Calculated properties

LaFe3Sn2 [P6/mmm], +1.6% biaxial strain in the (0001) plane by RPBE → net spin moment 1.04 Bohr magnetons per atom
MnFeNi6 [No. 123], +3% uniaxial strain along [001], other dimensions held by DFT-PBE → net spin moment 1.22 Bohr magnetons per atom
TiZr2 [No. 194] by DFT-r2SCAN → net spin moment 0.85 Bohr magnetons per atom
TiAl3N4 [No. 221], on the lattice of TiGa3N4 by SCAN → net spin moment 0.05 Bohr magnetons per atom
Zn2NiO3 [No. 164], on the lattice of Mn2NiO3 by DFT (LDA) → net spin moment 0.00 Bohr magnetons per atom
CrTaTe4 [No. 10], spins alternating (010) planes by vdW-DF-cx → net spin moment 0.00 Bohr magnetons per atom
RuIr2Co [No. 12] by WC → net spin moment 0.31 Bohr magnetons per atom
manganese selenate [No. 63] by LDA+U → net spin moment 0.83 Bohr magnetons per atom
Ca2FeSbO6 [No. 11], at 4.5 GPa by HSE03 (remark: not the ground state) → net spin moment 0.50 Bohr magnetons per atom
Co2Au3In3 [No. 156], -1.5% uniaxial strain along [0001] by DFT (LDA) → net spin moment 0.32 Bohr magnetons per atom
rutile VO2 [P42/mnm] by DFT-PBE → net spin moment 0.33 Bohr magnetons per atom
Mn2ZrTiO6 [No. 146], +1.5% biaxial strain in the (0001) plane, other dimensions held by LAK → net spin moment 0.00 Bohr magnetons per atom
Na6MnTe4 [No. 186], spins alternating (0001) planes by SCAN → net spin moment 0.00 Bohr magnetons per atom
MnRuGa2 [P4/mmm] by DFT-PBE → net spin moment 0.64 Bohr magnetons per atom
CaVO2Se [Amm2] by DFT-PBE → net spin moment 0.20 Bohr magnetons per atom
Ni2CoSn [No. 225] by PW91 → net spin moment 0.37 Bohr magnetons per atom
NiPt [No. 166], on the lattice of NiFe by DFT-PBE → net spin moment 0.41 Bohr magnetons per atom [measured: unstrained NiPt (disordered, Fm-3m): saturation moment per atom 0.25 μB (disordered, vibrating sample magnetometer)]
vanadium(III) fluoride [No. 167] by DFT-PBE → net spin moment 0.50 Bohr magnetons per atom
WReSe4 [No. 187] by PBE+D3(BJ) (remark: doubtful) → net spin moment 0.07 Bohr magnetons per atom
MgCoO2 [Pmn21], +2% biaxial strain in the (010) plane, other dimensions held by PBE+U → net spin moment 0.75 Bohr magnetons per atom
WNbCrN3 [No. 155] by BLYP → net spin moment 0.26 Bohr magnetons per atom
CaFe2Sb3O8 [Ama2] by PBE+U → net spin moment 0.00 Bohr magnetons per atom
Pr3CdC [No. 221], on the lattice of Pr3AlC by PBE+U → net spin moment 1.38 Bohr magnetons per atom
CoNiCuAl3 [Pm], -2.25% biaxial strain in the (010) plane, other dimensions held by DFT-PBEsol → net spin moment 0.06 Bohr magnetons per atom